Computed values

[optB86b-vdW] La4 Na2 O1 S11 Ta2 [P1], at 6 GPa: theoretical lowest direct band-gap energy E_dir = 1.370 eV
[PET-OMat-S (machine-learned potential)] Ca1 P2 Pd1 Rh1 [I-4m2]: Hill-averaged shear modulus GH = 40.02 GPa, Young's modulus E in the Hill approximation = 108.3 GPa, elastic stiffness constant C11 = 174.7 GPa, elastic stiffness constant C12 = 83.51 GPa, elastic stiffness constant C13 = 98.47 GPa, elastic stiffness constant C33 = 207.1 GPa
[DFT-r2SCAN] Ga1 In2 N5 Y2 [R-3m]: electron band mass = 0.17 m₀
[DFT (LDA)] Al2 Co1 Ti1 [P4/mmm]: electronic DOS in a window of about ±0.2 eV centered on the Fermi energy = 0.851 states/eV per atom, ⟨vF⟩ = 3.074 10⁵ m/s, maximum spin magnetic moment on a single atom = 0.000 Bohr magnetons
[DFT-r2SCAN] H1 I1 O1 Sr1 [P6_3mc], at 1.5 GPa (remark: without LO-TO splitting): maximum zone-center phonon frequency (no LO-TO splitting) = 3720 1/cm
[rVV10] ZrS2Br2 [C2/m]: ΔHf = -1.42 eV/atom
[rev-vdW-DF2] H6S2IBr [R3m] (remark: doubtful): mh* (harmonic average over directions) = 0.902 m₀
[DFT-PBEsol] In3Al2GaP6 [C2/m]: theoretical density = 4.970 g cm⁻³, ⟨dNN⟩ = 2.577 Å, unit-cell parameter a = 6.493 Å, lattice constant b = 11.18 Å, lattice parameter c = 6.388 Å, β (conventional cell) = 109.6 degrees
[SevenNet-l3i5 (machine-learned potential)] Hf3TiCN3 [Pm-3m]: minimum optical phonon frequency ω_min at the Γ point (imaginary modes negative) = 120.2 1/cm
[PET-MAD-S 1.6 (machine-learned potential)] As1 Ga1 S1 Zn1 [R3m]: ΔHf = -0.68 eV/atom
[HISS] Cu2 S4 Si1 Sr1 [I-42m], +3.6% biaxial strain in the (001) plane: atomic volume = 20.2 Å^3/atom
[PET-MAD-S 1.6 (machine-learned potential)] Ca3 Hf1 Sb6 Zr2 [Cm]: bulk elastic modulus = 57 GPa
[AM05] Cd1 Cs1 O4 Rb1 Zn2 [Cm] (remark: doubtful: it includes the strain energy of another functional's geometry): ΔHf = -1.20 eV/atom
[DFT-r2SCAN] Cd1 Mg2 O3 [Immm]: theoretical energy gap = 0.87 eV
[optB88-vdW] Hf2TiS3Se2Te [Cm] (remark: doubtful: it includes the strain energy of another functional's geometry): ΔHf = -1.40 eV/atom
[DFT-PBEsol] Al3 As4 Ga1 In1 P1 [Cm]: electron band mass = 0.09 m₀
[rigid-ion Morse (force field)] O7 Si2 Sr1 Ti1 [Cmcm], +1.5% uniaxial strain along [001], other dimensions held: strain energy = 2.710 meV/atom, tension-positive uniaxial stress = 4.641 GPa
[optB86b-vdW] Ge4 Si1 Sn3 [Cm], at 1.5 GPa: electronic DOS in a window of about ±0.2 eV centered on the Fermi energy = 0.104 states/eV per atom
[DFT-r2SCAN] O6 Pb1 Sn2 Sr1 [R3]: ⟨dNN⟩ = 2.134 Å, unit-cell parameter a = 5.577 Å, lattice parameter c = 16.86 Å, mean Pb–neighbor distance (3 nearest neighbors) = 2.356 Å, mean Sr–neighbor distance (3 nearest neighbors) = 2.425 Å
[DFT-r2SCAN] ZnCN2 [I-42d], -1.5% uniaxial strain along [110], other dimensions held: static relative permittivity = 6.7
[DFT-PBEsol] CaMg2CdO4 [Cmmm], -3% biaxial strain in the (001) plane (remark: without LO-TO splitting): maximum zone-center phonon frequency (no LO-TO splitting) = 599 1/cm
[DFT-r2SCAN] I2 Li1 O4 Sb3 [Amm2] (remark: without LO-TO splitting): maximum zone-center phonon frequency (no LO-TO splitting) = 520 1/cm
[DFT-r2SCAN] Hg2 S1 Se2 Zn1 [P3m1]: ΔHf = -0.42 eV/atom
[r²SCAN-L] Ag1 Si3 Sr1 [I4mm]: theoretical energy gap = 0.00 eV
[DFT-HSE06] Ba1 Fe2 O6 Sr1 [Fm-3m]: minimum optical phonon frequency ω_min at the Γ point (imaginary modes negative) = -192.6 1/cm
[vdW-DF3-opt2] BiSbSe3 [Pmn21] (remark: doubtful: it includes the strain energy of another functional's geometry): ΔHf = -0.31 eV/atom
[r²SCAN-L] La1 N1 Ru2 Si2 [I4/mmm], +3% uniaxial strain along [110]: electronic DOS in a window of about ±0.2 eV centered on the Fermi energy = 0.233 states/eV per atom, strain energy = 7.155 meV/atom, tension-positive uniaxial stress = 5.019 GPa
[DFT-r2SCAN] Zn4GaAl [Pmmm]: unit-cell parameter a = 2.912 Å, lattice constant b = 3.906 Å, lattice parameter c = 8.021 Å, theoretical density = 6.520 g cm⁻³, ⟨dNN⟩ = 2.666 Å
[DFT-PBEsol] Al1 Ga1 Pb1 S4 [P4/nbm] (remark: without LO-TO splitting): maximum zone-center phonon frequency (no LO-TO splitting) = 470 1/cm
[DFT-HSE06] In3 La1 N6 Sc2 [P3m1]: theoretical energy gap = 1.58 eV
[DFT-PBEsol] Nb1 Ni4 Rh1 [F-43m]: polycrystalline Poisson's ratio ν (Hill average) = 0.293, vL (polycrystal) = 6.430 km/s, transverse acoustic velocity vT in polycrystalline form = 3.480 km/s, elastic Debye temperature θD = 507.3 K
[DFT-PBEsol] KCdAs [P4/nmm]: ΔHf = -0.41 eV/atom